Calculated properties

Task: estimate the HSE06 + spin-orbit coupling result for GaAs0.875P0.125/Ge on Ge(110) (remark: this method failed a lab check: barrier for electrons).
Answer: electron barrier from the first layer into the second -0.055 eV

Q: What does r²SCAN give for crystalline MoW on amorphous Al2O3 with 4.5 O/nm² between them (remark: a learned potential made the glass)?
A: The work function of the parted electrode is 5.159 eV and the unrelaxed work of separation is 1.946 J/m².